Computed values

According to GW (G₀W₀@r²SCAN), cubic LaAlO3 (space group Pm-3m) has a calculated E_gap of 5.32 eV. Measurements on LaAlO3 (perovskite, R-3c) find a band gap of 5.6 eV.
At the r²SCAN+rVV10 level, monoclinic Na3LaY2Se6 (space group C2/m) shows a calculated E_gap of 2.34 eV.
According to r²SCAN+U, rhombohedral CePuO4 (space group R-3m) has a calculated E_gap of 1.39 eV.
At the HSE06 level, cubic In5GaCl8 (space group F-43m) shows a calculated E_gap of 3.60 eV.
According to r²SCAN, Y5RuAg2 (space group Pbam) has a calculated E_gap of 0.00 eV.
According to HSE06, orthorhombic RbTl4I5 (space group Immm) has a calculated E_gap of 3.01 eV.
According to HSE06, monoclinic Rb2Cu3HgF12 (space group C2/m) has a calculated E_gap of 0.00 eV.
At the HSE06 level, cubic CuSc2Se4 (space group Fd-3m) shows a calculated E_gap of 0.00 eV.
At the HSE06 level, tetragonal La2HfPt3Ge4 (space group P-4m2) shows a calculated E_gap of 0.00 eV.
According to r²SCAN, LaAuO3 (space group P21/m) has a calculated E_gap of 2.04 eV.
According to HSE06, monoclinic Tl2NiI4Br2 (space group C2/m) has a calculated E_gap of 0.00 eV.
At the HSE06 level, monoclinic Li3PuTi2S6 (space group C2/m) shows a calculated E_gap of 0.90 eV.
According to r²SCAN+U+rVV10, triclinic CuW2Cl10 (space group P-1) has a calculated E_gap of 0.27 eV.
According to HSE06, Er3NiGaS7 (space group P63) (remark: 4f levels left out) has a calculated E_gap of 2.84 eV.
At the HSE06 level, orthorhombic Fe2Ta11Se8 (space group Pnnm) shows a calculated E_gap of 0.00 eV.
According to HSE06, monoclinic Sr3In2Cl8 (space group C2/m) has a calculated E_gap of 4.39 eV.
At the HSE06 level, trigonal In2Ga4O9 (space group P-3c1) shows a calculated E_gap of 3.71 eV.
According to r²SCAN, monoclinic Y3CoPd (space group P2_1/m) has a calculated E_gap of 0.00 eV.
According to HSE06, La4SnTeSe2 (space group Imma) has a calculated E_gap of 0.00 eV.
According to HSE06, orthorhombic CsK2AgCl4 (space group Cmcm) has a calculated E_gap of 4.81 eV.
At the HSE06 level, monoclinic Li6MnFe2O6 (space group C2/m) shows a calculated E_gap of 3.24 eV.
According to HSE06, triclinic Hf2MoO6 (space group P-1) has a calculated E_gap of 1.83 eV.
At the HSE06 level, tetragonal FeNiRh4Al2 (space group P4/mmm) shows a calculated E_gap of 0.00 eV.
At the HSE06 level, tetragonal NaMgBi (space group P4/nmm) shows a calculated E_gap of 0.72 eV.